DFT results

HSE06 gives a complex of a Si-on-Sc substitution and a vacancy on the Sc sublattice (Si_Sc–V_Sc) in cubic Sc2O3 (remark: the host may rearrange around Si_Sc–v_Sc(+1)) a pairing energy (Si_Sc^• + V_Sc^× ⇌ (Si_Sc–V_Sc)^•, energy released on pairing) of 1.10 eV.
HSE06 predicts that a complex of a C-on-N substitution and a vacancy on the N sublattice (C_N–V_N) in aluminum nitride (AlN) (remark: at or just beyond a band edge in HSE06) has a (-2/-3) charge transition level above the VBM of 5.87 eV and a (-2/-3) charge transition level below the CBM of -0.27 eV.
r2SCAN+rVV10 predicts that the (010) surface of BaCu2SnSeS3 [P1] (ending in half a plane of Ba over Se, from the bulk band edges) has an ionization potential (IP) of 3.62 eV.
r2SCAN gives a neutral vacancy on the Ga sublattice (V_Ga) in lacunar spinel GaMo4S8 [F-43m, cubic] (gallium chemical potential at its upper limit) a defect formation energy of 3.09 eV.
r2SCAN predicts that a disordered solid solution of Ba2Sn0.611Zr0.389O4 [I4/mmm, tetragonal] has a formation enthalpy of -2.91 eV/atom.
r2SCAN+U gives the (311) surface of AlMoO4 [Cmmm] (ending in O over O and AlMo) a γ_surf of 1.21 J m⁻².
r2SCAN gives the (001) surface plane of rhodium platinum germanide (Rh3PtGe4) [Pm, monoclinic] (terminated by Ge over Rh) a work function φ of 4.67 eV.
r2SCAN with HSE06 band edges gives a Si-on-Al antisite (Si_Al) in CaAl2SiO6 [Cc, monoclinic] (Wyck. 4a, frac. coords. 0.3 0.4 0.97, most defect-favoring growth limit) a formation energy with the Fermi level at midgap of -1.35 eV.